DFT results

Calculations on ordered SnHf0.5Zr0.5O3 (P4mm) with r2SCAN meta-GGA yield a hole effective mass (harmonic mean over directions) of 0.543 m_e.
With DFT (PBEsol), we obtain for ordered Sc0.4Ga0.4Al0.2N (R3m) a hole effective mass (harmonic mean over directions) of 0.657 m_e.
With DFT (PBEsol), we obtain for Ca3GeSe4 (Pmmm) (remark: doubtful) a hole effective mass (harmonic mean over directions) of 0.473 m_e.
With PBE+D3(BJ), we obtain for hexagonal La2O3 (P-3m1) (biaxially strained by -1% in the (0001) plane) (remark: doubtful) a hole effective mass (harmonic mean over directions) of 1.633 m_e.
Calculations on Ga2AlN3 (Cm) (-0.75% biaxial strain in the (001) plane) with DFT (PBEsol) yield a hole effective mass (harmonic mean over directions) of 0.572 m_e, an E(ε) − E(0) of 1.489 meV atom⁻¹ and a mean in-plane stress σ_∥ (positive = tensile) of -2.771 GPa.
Calculations on ordered GeS0.25Se0.75 (Pm) with DFT-LDA yield a hole effective mass (harmonic mean over directions) of 0.569 m_e.
Calculations on Hf2ZrGeS8 (P-42m) (at 5 GPa) with DFT-LDA (remark: doubtful) yield a hole effective mass (harmonic mean over directions) of 0.893 m_e.
With DFT (PBEsol), we obtain for Hf2PbCaO6 (P4/mmm) (remark: doubtful) a hole effective mass (harmonic mean over directions) of 1.824 m_e.
With r²SCAN+rVV10, we obtain for ZrNI (R-3m) a hole effective mass (harmonic mean over directions) of 0.676 m_e.
With rev-vdW-DF2, we obtain for MgPbSe2 (P3m1) (in the PbCdSe2 lattice) a hole effective mass (harmonic mean over directions) of 0.839 m_e.
With optB88-vdW, we obtain for MnBaO3 (R3m) (biaxially strained by +4.5% in the (0001) plane) (remark: doubtful) a hole effective mass (harmonic mean over directions) of 3.550 m_e.
With PBE+D4, we obtain for a sheet of GaAl2In3Se4Te2 (+0.75% uniaxial strain along the shortest lattice vector) a hole effective mass (harmonic mean over directions) of 0.282 m_e.
With DFT (PBE), we obtain for NaSi (C2/c) (+2.4% biaxial strain in the (001) plane, other dimensions held) a hole effective mass (harmonic mean over directions) of 0.733 m_e.
Calculations on ordered Ge0.2Si0.8C (Imm2) with GFN1-xTB (tight binding) (remark: doubtful) yield a hole effective mass (harmonic mean over directions) of 0.714 m_e.
Calculations on KH2PO3Te (Cm) (+2.4% uniaxial strain along [010]) with SCAN yield a hole effective mass (harmonic mean over directions) of 1.485 m_e, an E(ε) − E(0) of 1.192 meV atom⁻¹ and a uniaxial stress (+ tensile, − compressive) of 1.081 GPa.
Calculations on SnGeSi2O8 (Cmm2) with DFT (PBEsol) yield a hole effective mass (harmonic mean over directions) of 1.391 m_e.
Calculations on MoCrMg2O8 (Amm2) with DFT (PBE) yield a hole effective mass (harmonic mean over directions) of 2.500 m_e.
Calculations on MgCdS2 (R3m) (+2% biaxial strain in the (0001) plane) with DFT (PBEsol) yield a hole effective mass (harmonic mean over directions) of 0.429 m_e, an E(ε) − E(0) of 5.540 meV atom⁻¹ and a mean in-plane stress σ_∥ (positive = tensile) of 1.974 GPa.
Calculations on ordered Ba0.5Ca0.5TiO3 (Fm-3m) (biaxially strained by +0.75% in the (111) plane) with DFT (PBEsol) (remark: doubtful: the result may have an error that comes from the set-up or the analysis) yield a hole effective mass (harmonic mean over directions) of 1.181 m_e.
Calculations on AlGa2In3P6 (Cm) (biaxially strained by +2.25% in the (001) plane) with DFT-LDA yield a hole effective mass (harmonic mean over directions) of 0.182 m_e, an E(ε) − E(0) of 8.088 meV atom⁻¹ and a mean in-plane stress σ_∥ (positive = tensile) of 2.574 GPa.
With DFT (PBE), we obtain for SnSi4C5 (R3m) (+0.75% shear strain between [1-100] and [0001]) a hole effective mass (harmonic mean over directions) of 0.611 m_e, an E(ε) − E(0) of 0.257 meV atom⁻¹ and a shearing stress of 0.930 GPa.
With DFT (PBE), we obtain for ordered Cd0.5Zn0.5Te (P3m1) (biaxially strained by +1.6% in the (0001) plane) a hole effective mass (harmonic mean over directions) of 0.166 m_e, an E(ε) − E(0) of 3.416 meV atom⁻¹ and a mean in-plane stress σ_∥ (positive = tensile) of 1.091 GPa.
Calculations on HfFe2BaO6 (R3) with DFT (PBEsol) (remark: doubtful) yield a hole effective mass (harmonic mean over directions) of 2.070 m_e.
Calculations on paraelectric hexagonal GaYO3 with rSCAN yield a hole effective mass (harmonic mean over directions) of 1.184 m_e.
Calculations on Mg2CdHgTe4 (Cm) (-1.5% biaxial strain in the (001) plane) with DFT (PBEsol) yield a hole effective mass (harmonic mean over directions) of 0.225 m_e, an E(ε) − E(0) of 2.313 meV atom⁻¹ and a mean in-plane stress σ_∥ (positive = tensile) of -0.716 GPa.
Calculations on HfAl2CaO6 (P4/mmm) with DFT-LDA yield a hole effective mass (harmonic mean over directions) of 0.766 m_e.
With DFT (PBEsol), we obtain for Si3CO8 (C2) (+1.5% biaxial strain in the (001) plane, other dimensions held) a hole effective mass (harmonic mean over directions) of 2.194 m_e, an E(ε) − E(0) of 1.629 meV atom⁻¹ and a mean in-plane stress σ_∥ (positive = tensile) of 1.454 GPa.
With r2SCAN meta-GGA, we obtain for spinel Sn3N4 (Fd-3m) (at 12 GPa) (remark: doubtful) a hole effective mass (harmonic mean over directions) of 0.811 m_e.
Calculations on Ga3AlN4 (Cm) (+2% biaxial strain in the (100) plane) with DFT (PBE) yield a hole effective mass (harmonic mean over directions) of 0.446 m_e, an E(ε) − E(0) of 11.10 meV atom⁻¹ and a mean in-plane stress σ_∥ (positive = tensile) of 7.601 GPa.
With LDA+U, we obtain for AlFeBi2O6 (R-3) (biaxially strained by +1% in the (0001) plane) a hole effective mass (harmonic mean over directions) of 1.098 m_e, a max. atomic spin moment m_s of 4.199 μB, an E(ε) − E(0) of 2.612 meV atom⁻¹ and a mean in-plane stress σ_∥ (positive = tensile) of 3.690 GPa.
Calculations on MgGe2ZrO5 (P3m1) with optB88-vdW yield a hole effective mass (harmonic mean over directions) of 4.292 m_e.
With rev-vdW-DF2, we obtain for Pb4SSeTe2 (C2/m) (+0.75% uniaxial strain along [100]) (remark: doubtful) a hole effective mass (harmonic mean over directions) of 0.130 m_e.